- CdHg₃Sn₂Si₂P₈ in C2: r²SCAN mean atomic volume 23.4 Å3/atom